The ligand transfer F* + SiHCl(CH3)2 → Cl* + SiHF(CH3)2, which hands Cl to a top Hf atom (originally bonded to 6 F) on HfF4(100) (1.52 nm² cell) was studied in ωB97M-V//r2SCAN+rVV10 (remark: r2SCAN+rVV10 missed its lab check on barriers), where its activation energy Ea, referenced to the adsorbed state equals 0.86 eV, its transition state energy with respect to the separated reactants equals -0.20 eV, its activation energy of the reverse reaction, measured from the adsorbed products equals 0.89 eV and its overall barrier height with desorption, max(Ej − Ei) for state j after state i equals 0.94 eV.
Within rev-vdW-DF2//r2SCAN+rVV10, the reaction OMe* + BuSH → SBu* + MeOH (BuSH = butanethiol) on α-cristobalite SiO2(101) with 4.9 OCH3 per nm² (1.63 nm² cell) (remark: r2SCAN+rVV10 missed its lab check on barriers) is found to have an activation energy Ea referenced to the adsorbed state of 1.84 eV and an ETS relative to the separated reactants of 1.43 eV.
Within rev-vdW-DF2//r2SCAN+rVV10, the reaction WCl5 → WCl5* (in which the surface's Si-N bond parts) on amorphous Si3N4 with 4.3 NH2 and 4.3 NH per nm² (1.16 nm² cell) (remark: r2SCAN+rVV10 missed its lab check on barriers; includes a surface proton's move; its edge-sharing tetrahedra may be unusually reactive; one patch of a glass that a learned potential made; the slab has a lower form) is found to have an activation energy Ea referenced to the adsorbed state of 1.12 eV.
The reaction Cl* + H* → HCl(g) (recombinative desorption) at the two atoms of one dimer (Si-Cl and Si-H) on H-precovered Si(001)-(2×1), reaction site excepted, with one C atom as the nearest non-bonded top-layer neighbour of like type (A = 2.36 nm² per surface cell) was studied in RPBE//r2SCAN+rVV10 (remark: r2SCAN+rVV10 missed its lab check on barriers; the saddle may be that of another motion), where its activation energy barrier (Ea) equals 2.46 eV, its reverse reaction barrier relative to the adsorbed product state equals 0.00 eV and its overall kinetic barrier for reaction and desorption (largest cumulative climb between any state and a later one) equals 2.50 eV.
Within rev-vdW-DF2//r2SCAN+rVV10, the ligand transfer F* + Al(C2H5)3 → C2H5* + AlF(C2H5)2, which hands C2H5 to a top Hf atom (originally bonded to 5 F and 3 O) on F-covered monoclinic HfO₂(-111), 18.3 F atoms/nm² (surface area of 1.31 nm² per cell) (remark: r2SCAN+rVV10 missed its lab check on barriers; a higher saddle may lie on the way; the starting site has a lower form; the surface is metastable, as it has a lower form) is found to have an activation energy Ea, referenced to the adsorbed state of 0.47 eV, a transition state energy with respect to the separated reactants of -0.28 eV, an activation energy of the reverse reaction, measured from the adsorbed products of 1.17 eV and an overall barrier height with desorption, max(Ej − Ei) for state j after state i of 1.61 eV.
The reaction BH3(g) → BH2* + H* (dissociative adsorption) at the two atoms of the upper terrace's last dimer (bare Si and bare Si) on otherwise H-covered Si(001)-2×1 with rebonded SB steps (4.73 nm² cell) was studied in rev-vdW-DF2//r2SCAN+rVV10 (remark: r2SCAN+rVV10 missed its lab check on barriers), where its Ea (relative to the adsorbed state) equals 0.07 eV, its ETS relative to separated reactants equals -1.96 eV and its reverse activation energy equals 0.04 eV.
Within RPBE//r2SCAN+rVV10, the reaction GaH(g) + NH2* → NH(GaH2)* (insertion in a surface bond) at a surface Ga atom on H/GaN(0001), with the reaction site excluded from the H coverage (75% H coverage of the top-layer atoms, H bonded to a neighbouring Ga, lateral cell area 1.05 nm²) (remark: not checked against measurements; the surface rearranged as it relaxed) is found to have an Ea (relative to the adsorbed state) of 2.58 eV, an ETS relative to separated reactants of 0.41 eV and a reverse activation energy of 1.66 eV.
The reaction SiH2Cl* → SiH* + HCl(g) (elimination from an adsorbed fragment; the group's Cl leaves with one of its own H atoms) at two bonded surface atoms (Ge-SiH2Cl and Ge-H) on otherwise H-covered Ge(110) (1.36 nm² cell) was studied in HSE06-D3(BJ)//r2SCAN+rVV10 (remark: not checked against measurements), where its activation energy barrier (Ea) equals 2.73 eV, its reverse reaction barrier relative to the adsorbed product state equals 0.27 eV and its overall kinetic barrier for reaction and desorption (largest cumulative climb between any state and a later one) equals 2.79 eV.
The reaction Mo(CO)6 → Mo(CO)5* + CO on amorphous MoO3 with 4.1 OH per nm² (a model of molybdenum's native oxide) (1.46 nm² cell) was studied in optB88-vdW//r2SCAN+rVV10 (remark: r2SCAN+rVV10 missed its lab check on barriers; from a constrained structure, not a true saddle; one patch of a glass that a learned potential made), where its activation energy Ea referenced to the adsorbed state equals 1.27 eV and its ETS relative to the separated reactants equals 0.41 eV.
The etch step Br2(g) → Br (on 1 O and 2 Sr) + Br (on 2 Sr) (Br2 breaking its Br-Br bond) on tetragonal SrTiO₃(001) (clean, SrO-terminated) (surface area of 1.21 nm² per cell) was studied in HSE06-D3(BJ)//r2SCAN+rVV10 (remark: not checked against measurements), where its ETS − EIS equals -0.01 eV, its transition state energy with respect to the separated reactants equals -1.89 eV, its reverse activation energy equals 0.17 eV and its overall barrier (largest rise from any state to a later one) equals 0.00 eV.
The reaction SiMe2(nBu)(NMe2) → C8H20NSi* + H* (by C-H scission, on the surface's metal atoms; SiMe2(nBu)(NMe2) = butyl(dimethylamino)dimethylsilane) on pristine (100) surface of TiN (A = 1.16 nm² per cell) was studied in rev-vdW-DF2//r2SCAN+rVV10 (remark: r2SCAN+rVV10 missed its lab check on barriers; crowded by its periodic images), where its activation energy Ea referenced to the adsorbed state equals 1.53 eV and its ETS relative to the separated reactants equals 0.29 eV.
Within rev-vdW-DF2//r2SCAN+rVV10, the reaction C6H6N* + H* → aniline at a full inhibitor layer of aniline (bound by aniline + OH* → C6H6N* + H2O; 4.5 per nm²) on amorphous Al₂O₃ surface with an OH density of 7.2 nm⁻² (A = 1.11 nm² per cell) (remark: r2SCAN+rVV10 missed its lab check on layers' densities and losses; one patch of a glass that a learned potential made; the slab has a lower form) is found to have a kinetic barrier of 0.16 eV, a reaction energy to the adsorbed products of -0.49 eV, a reaction energy to the separated products of 1.03 eV and a ΔE_des (gaseous product) of 1.52 eV.
Within r2SCAN+rVV10, the reaction Ge2H6(g) → Ge2H5* + H* (dissociative adsorption; Ge2H5 goes to the Ge atom and H to the Si atom) at the two atoms of one dimer (bare Si and bare Ge) on unpassivated, adsorbate-free Si(001) surface, 2×1 (A = 2.36 nm² per surface cell) (remark: this method missed its lab check on barriers; a barrierless path may exist) is found to have an Ea (relative to the adsorbed state) of 0.41 eV, an ETS relative to separated reactants of -0.36 eV, a reverse activation energy of 2.10 eV and an overall energy barrier (largest rise from any state to a later one) of 0.41 eV.
Within HSE06-D3(BJ)//r2SCAN+rVV10, the reaction SiH4(g) + H* → SiH3* + H2(g) (exchange with a surface group; the molecule's H atom bonds to the surface group's H atom, and the rest of the molecule stays on the surface) at a surface Al atom on H-covered AlN(0001) (H on three top atoms in four, 1.00 nm² cell) (remark: not checked against measurements) is found to have an Ea (relative to the adsorbed state) of 1.08 eV, an ETS relative to separated reactants of 0.08 eV and a reverse reaction barrier relative to the adsorbed product state of 1.08 eV.
Within HSE06-D3(BJ)//r2SCAN+rVV10, the reaction O-H* + SnBr4 → O-SnBr3* + HBr (first ligand exchange) on hydroxylated wurtzite ZnO(0001), with 5.6 bridging OH per nm² (1.08 nm² cell) (remark: r2SCAN+rVV10 missed its lab check on barriers; a higher saddle may lie on the way; the polar slab has an unscreened field; the saddle covers only a later part of the step; the saddle may be that of another motion) is found to have an Ea (relative to the adsorbed state) of 2.41 eV, an ETS relative to separated reactants of -0.77 eV, a reverse reaction barrier relative to the adsorbed product state of 0.03 eV and an overall kinetic barrier for reaction and desorption (largest cumulative climb between any state and a later one) of 2.87 eV.